First-principles data

orthorhombic In5P3Sb2 in Imm2, #44 / r2SCAN meta-GGA / formation energy per atom -0.29 eV per atom